First-principles data

With ωB97X-D3(BJ), we obtain for the gas-phase ligand exchange CoCl2 + SiH3N(CH3)2 → Co(N(CH3)2)Cl + SiH3Cl a d(Co-Cl) for the reacting bond of reactant 1 of 2.09 Å, a Mayer's bond order for the reacting cobalt-chlorine bond in the first-listed reactant of 1.13, a Hirshfeld stockholder charge of the first reactant's cobalt atom of 0.44 e, a length of the reacting Si–N bond in the second reactant of 1.72 Å, a Mayer bond order of the reacting Si-N bond in the second reactant of 1.11 and a Hirshfeld charge on Si in the second reactant of 0.34 e.